Simulation summary

orthorhombic La3GeBi (space group Cmcm); r2SCAN+rVV10; mean Bader basin volume (La): 28.2 Å³; mean Bader basin volume (Ge): 35.1 Å³; mean Bader basin volume (Bi): 45.3 Å³
orthorhombic CaZnIn4 (space group Cmcm); DFT (r2SCAN); mean Bader basin volume (Ca): 15.9 Å³; mean Bader basin volume (Zn): 19.3 Å³; mean Bader basin volume (In): 28.0 Å³
tetragonal Mn3Pd12Au (space group P4/mmm); DFT (r2SCAN); mean Bader basin volume (Mn): 10.8 Å³; mean Bader basin volume (Pd): 15.9 Å³; mean Bader basin volume (Au): 17.2 Å³
orthorhombic MnMoO4 (space group Cmcm); r2SCAN+U; mean Bader basin volume (Mn): 9.8 Å³; mean Bader basin volume (Mo): 11.2 Å³; mean Bader basin volume (O): 15.9 Å³
Mg2Rh5B3 (space group P4/mbm); DFT (r2SCAN); mean Bader basin volume (Mg): 5.0 Å³; mean Bader basin volume (Rh): 16.6 Å³; mean Bader basin volume (B): 7.8 Å³
orthorhombic ScPdGa2 (space group Pnma); DFT (r2SCAN); mean Bader basin volume (Sc): 11.6 Å³; mean Bader basin volume (Pd): 20.4 Å³; mean Bader basin volume (Ga): 17.5 Å³
monoclinic KAgMgS2 (space group P2/c); r2SCAN+rVV10; mean Bader basin volume (K): 22.9 Å³; mean Bader basin volume (Ag): 23.9 Å³; mean Bader basin volume (Mg): 6.0 Å³; mean Bader basin volume (S): 34.9 Å³
MoB (space group I41/amd); DFT (r2SCAN); mean Bader basin volume (Mo): 12.5 Å³; mean Bader basin volume (B): 8.1 Å³
tetragonal CrNi14Pt (space group P4/mmm); DFT (r2SCAN); mean Bader basin volume (Cr): 10.0 Å³; mean Bader basin volume (Ni): 10.8 Å³; mean Bader basin volume (Pt): 16.2 Å³
cubic Y3Co4Si4 (space group I-43m); DFT (r2SCAN); mean Bader basin volume (Y): 15.3 Å³; mean Bader basin volume (Co): 14.5 Å³; mean Bader basin volume (Si): 18.4 Å³
monoclinic Bi3InSe6 (space group P2_1/m); r2SCAN+rVV10; mean Bader basin volume (Bi): 24.9 Å³; mean Bader basin volume (In): 16.8 Å³; mean Bader basin volume (Se): 32.2 Å³
orthorhombic YMg4Ga2 (space group Cmmm); DFT (r2SCAN); mean Bader basin volume (Y): 18.7 Å³; mean Bader basin volume (Mg): 12.3 Å³; mean Bader basin volume (Ga): 39.8 Å³
monoclinic La2Te4O11 (space group C2/c); DFT (r2SCAN); mean Bader basin volume (La): 17.7 Å³; mean Bader basin volume (Te): 18.6 Å³; mean Bader basin volume (O): 14.8 Å³
cubic ordered GaAs0.75P0.25 (space group P-43m); DFT (r2SCAN); mean Bader basin volume (Ga): 16.2 Å³; mean Bader basin volume (As): 28.4 Å³; mean Bader basin volume (P): 26.8 Å³
triclinic YPtAg (space group P-1); DFT (r2SCAN); mean Bader basin volume (Y): 14.7 Å³; mean Bader basin volume (Pt): 26.1 Å³; mean Bader basin volume (Ag): 20.6 Å³
Fr2AgCl4 (space group P4/mmm); r2SCAN+rVV10; mean Bader basin volume (Fr): 42.0 Å³; mean Bader basin volume (Ag): 24.0 Å³; mean Bader basin volume (Cl): 34.0 Å³